{"formula": "(0001) face of ruthenium with 25% of its hcp hollows filled by oxygen in a 2×2 superstructure", "case": "Cl atom (bonded to 3 Ru of the surface) of reacted MoOCl4 (split into Cl3MoO (on O and Ru) and Cl (on Ru)), θ = 0.99 nm⁻²", "xc": "RPBE ΔSCF on r²SCAN+rVV10 geometries", "remark": "its lab check passed, but had no case like this; other products may be lower", "binding energy of the Cl 2p3/2 photoemission line (zero at the Fermi level, calibrated using one measured line) [eV]": 198.51}
{"formula": "α-cristobalite SiO2(101) surface with 4.9 single silanol groups per nm²", "case": "Cl atom (in CH3Cl3Mo; bonded to Mo; one of 3 alike) of the adsorbed product of the step O-MoCl4* + AlMe3 → O-MoMeCl3* + AlMe2Cl (earlier: MoCl5 binds at O-H and loses Cl as HCl), θ = 0.61 nm⁻²", "xc": "HSE06 ΔSCF on r²SCAN+rVV10 geometries", "remark": "its lab check passed, but had no case like this; the product may have lower forms", "Cl 2p3/2 XPS binding energy referred to the vacuum level of the surface before adsorption and calibrated to a single measured peak [eV]": 204.81}
{"formula": "bare (010) surface of NiSi (space group Pnma, b < a and b < c)", "case": "Cl atom (bonded to Mo, and to Si of the surface) of intact adsorbed MoO2Cl2, θ = 0.89 nm⁻²", "xc": "RPBE ΔSCF on r²SCAN+rVV10 geometries", "remark": "its lab check passed, but had no case like this; the thin slab distorts; the surface is metastable, as it has a lower form", "binding energy of the Cl 2p3/2 photoemission line (zero at the Fermi level, calibrated using one measured line) [eV]": 198.96}
{"formula": "clean surface of InGaZnO4 in the amorphous phase", "case": "Cl atom (bonded to Si; Cl-Si 2.08 Å) of intact adsorbed SiCl4, θ = 0.86 nm⁻²", "xc": "r²SCAN ΔSCF on r²SCAN+rVV10 geometries", "remark": "its lab check passed, but had no case like this; one small patch, and a learned potential made the glass; at best metastable, as a reacted form is lower", "Cl 2p3/2 XPS binding energy referred to the vacuum level of the surface before adsorption and calibrated to a single measured peak [eV]": 204.72}
{"formula": "bare Cu(111) surface", "case": "Cl atom (bonded to As; one of 2 alike) of intact adsorbed AsCl3, θ = 1.14 nm⁻²", "xc": "r²SCAN ΔSCF on r²SCAN+rVV10 geometries", "remark": "its lab check passed, but had no case like this; at best metastable, as a reacted form is lower", "binding energy of the Cl 2p3/2 photoemission line (zero at the Fermi level, calibrated using one measured line) [eV]": 198.30}
{"formula": "clean (110)-oriented RuAl surface", "case": "Cl atom (in Cl3Ti; bonded to Ti, and to Ru of the surface; one of 3 alike) of reacted TiCl4 (split into Cl3Ti (on Al and Ru) and Cl (on Al and Ru)), θ = 1.00 nm⁻²", "xc": "r²SCAN ΔSCF on r²SCAN+rVV10 geometries", "remark": "its lab check passed, but had no case like this; other products may be lower", "binding energy of the Cl 2p3/2 photoemission line (zero at the Fermi level, calibrated using one measured line) [eV]": 198.71}
{"formula": "pristine monoclinic HfO2(-111)", "case": "Cl atom (bonded to Hf of the surface) of the adsorbed product of the step HfCl4 → HfCl3* + Cl*, θ = 0.76 nm⁻²", "xc": "HSE06 ΔSCF on r²SCAN+rVV10 geometries", "remark": "its lab check passed, but had no case like this; the product may have lower forms", "Cl 2p3/2 XPS binding energy referred to the vacuum level of the surface before adsorption and calibrated to a single measured peak [eV]": 202.57}
{"formula": "bare Ir(111)", "case": "Cl atom (bonded to Ti) of intact adsorbed TiCl4, coverage 0.98 per nm²", "xc": "PBEsol ΔSCF on r²SCAN+rVV10 geometries", "remark": "its lab check passed, but had no case like this", "binding energy of the Cl 2p3/2 photoemission line (zero at the Fermi level, calibrated using one measured line) [eV]": 197.81}
{"formula": "Mo(110)-(2×1) with 0.5 ML of O in threefold hollow sites", "case": "Cl atom (in Cl4Ta; bonded to Ta; one of 2 alike) of reacted TaCl5 (split into Cl4Ta (on Mo and O) and Cl (on Mo)), θ = 0.89 nm⁻²", "xc": "PBEsol ΔSCF on r²SCAN+rVV10 geometries", "remark": "its lab check passed, but had no case like this; other products may be lower", "binding energy of the Cl 2p3/2 photoemission line (zero at the Fermi level, calibrated using one measured line) [eV]": 198.49}
{"formula": "clean (110)-oriented NiAl surface", "case": "Cl atom (bonded to Al of the surface; one of 2 alike) of reacted SnCl4 (split into Cl3Sn (on Al and Ni) and Cl (on Al and Ni)), θ = 1.08 nm⁻²", "xc": "PBEsol ΔSCF on r²SCAN+rVV10 geometries", "remark": "its lab check passed, but had no case like this; other products may be lower", "binding energy of the Cl 2p3/2 photoemission line (zero at the Fermi level, calibrated using one measured line) [eV]": 198.19}
{"formula": "clean, distorted cubic TaN(100) surface", "case": "Cl atom (bonded to Ta of the surface; Cl-surface Ta 2.35 Å) of reacted Cl2 (split into 2 × Cl (on Ta)), θ = 0.65 nm⁻²", "xc": "PBEsol ΔSCF on r²SCAN+rVV10 geometries", "remark": "its lab check passed, but had no case like this; the thin slab distorts; the surface is metastable, as it has a lower form; the slab is probably too thin, so it may be 0.4 eV off; other products may be lower", "binding energy of the Cl 2p3/2 photoemission line (zero at the Fermi level, calibrated using one measured line) [eV]": 198.99}
{"formula": "hydroxylated α-Al2O3(0001), with 15.3 bridging OH per nm²", "case": "Cl atom (in BCl2; bonded to B; accepting an H bond from O; one of 2 alike) of the adsorbed product of the step O-H* + BCl3 → O-BCl2* + HCl, coverage 0.73 per nm²", "xc": "PBEsol ΔSCF on r²SCAN+rVV10 geometries", "remark": "its lab check passed, but had no case like this; the product may have lower forms", "Cl 2p3/2 XPS binding energy referred to the vacuum level of the surface before adsorption and calibrated to a single measured peak [eV]": 204.81}
{"formula": "bare Al(111)", "case": "Cl atom (bonded to Al of the surface; Cl-surface Al 2.09 Å) of the adsorbed product of the step MoO2Cl* → MoO2* + Cl* (earlier: MoO2Cl2 dissociates at its bond to Cl), coverage 0.91 per nm²", "xc": "PBEsol ΔSCF on r²SCAN+rVV10 geometries", "remark": "its lab check passed, but had no case like this; the product may have lower forms", "binding energy of the Cl 2p3/2 photoemission line (zero at the Fermi level, calibrated using one measured line) [eV]": 199.25}
{"formula": "p(2×2) asymmetric-dimer reconstruction of clean Ge(100)", "case": "Cl atom (in Cl3Si; bonded to Si; one of 3 alike) of reacted SiCl4 (split into Cl3Si (on Ge) and Cl (on Ge)), θ = 0.78 nm⁻²", "xc": "HSE06 ΔSCF on r²SCAN+rVV10 geometries", "remark": "its lab check passed, but had no case like this; other products may be lower", "Cl 2p3/2 XPS binding energy referred to the vacuum level of the surface before adsorption and calibrated to a single measured peak [eV]": 204.52}
{"formula": "a-Si3N4 with 4.3 NH2/nm² and 4.3 NH/nm²", "case": "Cl atom (bonded to Si; accepting an H bond from N) of intact adsorbed SiH2Cl2, θ = 0.86 nm⁻²", "xc": "PBEsol ΔSCF on r²SCAN+rVV10 geometries", "remark": "its lab check passed, but had no case like this; one small patch, and a learned potential made the glass; the surface is metastable, as it has a lower form", "Cl 2p3/2 XPS binding energy referred to the vacuum level of the surface before adsorption and calibrated to a single measured peak [eV]": 202.55}
{"formula": "H-terminated Si(100)-(2×1) (one H per dimer atom)", "case": "Cl atom (bonded to Nb; Cl-Nb 2.33 Å; one of 4 alike) of intact adsorbed NbCl5, θ = 0.85 nm⁻²", "xc": "r²SCAN ΔSCF on r²SCAN+rVV10 geometries", "remark": "its lab check passed, but had no case like this; less sure, as electrons probably drifted into a level that the hole pulls down", "Cl 2p3/2 XPS binding energy referred to the vacuum level of the surface before adsorption and calibrated to a single measured peak [eV]": 203.69}
{"formula": "bare h-La2O3(0001)", "case": "Cl atom (in ClMoO2; bonded to Mo) of the adsorbed product of the step MoO2Cl2 → MoO2Cl* + Cl*, θ = 0.83 nm⁻²", "xc": "PBEsol ΔSCF on r²SCAN+rVV10 geometries", "remark": "its lab check passed, but had no case like this; the product may have lower forms; a little less sure, as it converged slowly", "Cl 2p3/2 XPS binding energy referred to the vacuum level of the surface before adsorption and calibrated to a single measured peak [eV]": 202.76}
{"formula": "clean (10-10)-oriented GaN surface", "case": "Cl atom (in BCl2; bonded to B; one of 2 alike) of reacted BCl3 (split into BCl2 (on N) and Cl (on Ga)), θ = 1.01 nm⁻²", "xc": "PBEsol ΔSCF on r²SCAN+rVV10 geometries", "remark": "its lab check passed, but had no case like this; other products may be lower", "Cl 2p3/2 XPS binding energy referred to the vacuum level of the surface before adsorption and calibrated to a single measured peak [eV]": 205.63}
{"formula": "bare Rh(111) surface", "case": "Cl atom (in Cl3Si; bonded to Si) of reacted SiCl4 (split into Cl3Si (on Rh) and Cl (on Rh)), θ = 1.01 nm⁻²", "xc": "RPBE ΔSCF on r²SCAN+rVV10 geometries", "remark": "its lab check passed, but had no case like this; other products may be lower", "binding energy of the Cl 2p3/2 photoemission line (zero at the Fermi level, calibrated using one measured line) [eV]": 199.13}
{"formula": "bare TiN(100)", "case": "Cl atom (bonded to Ti of the surface) of reacted SiH2Cl2 (split into ClH2Si (on Ti) and Cl (on Ti)), coverage 0.86 per nm²", "xc": "r²SCAN ΔSCF on r²SCAN+rVV10 geometries", "remark": "its lab check passed, but had no case like this; other products may be lower", "binding energy of the Cl 2p3/2 photoemission line (zero at the Fermi level, calibrated using one measured line) [eV]": 198.01}
{"formula": "bare W(110) surface", "case": "Cl atom (bonded to 3 W of the surface; one of 3 alike) of reacted SiCl4 (split into ClSi (on W) and 3 × Cl (on W)), θ = 0.88 nm⁻²", "xc": "PBEsol ΔSCF on r²SCAN+rVV10 geometries", "remark": "its lab check passed, but had no case like this; other products may be lower", "binding energy of the Cl 2p3/2 photoemission line (zero at the Fermi level, calibrated using one measured line) [eV]": 199.62}
{"formula": "Si0.5Ge0.5(100), with OH on each dimer's Si and H on its Ge, on alternate sides of the row", "case": "Cl atom (in Cl2HMoO2; bonded to Mo; accepting an H bond from O; one of 2 alike) of reacted MoO2Cl2 (split into Cl2MoO (on Ge and H) and O (on Ge and Si)), coverage 0.82 per nm²", "xc": "PBEsol ΔSCF on r²SCAN+rVV10 geometries", "remark": "its lab check passed, but had no case like this; one random arrangement of the alloy; other products may be lower", "Cl 2p3/2 XPS binding energy referred to the vacuum level of the surface before adsorption and calibrated to a single measured peak [eV]": 202.58}